First-principles data

| formula | case | functional | remark | shortest bond from adsorbate O to surface Ta [Å] | largest change in Si-O bond length on adsorption [Å] | largest change in C-O bond length on adsorption [Å] |
|---|---|---|---|---|---|---|
| SiMe3(OMe) adsorbed on bare cubic TaN(100), distorted | intact molecule, surface coverage 0.65 nm^-2 | r2SCAN+rVV10 | the thin slab distorts; the surface is metastable, as it has a lower form; at best metastable, as a reacted form is lower in r2SCAN+rVV10 | 2.31 | 0.056 | 0.036 |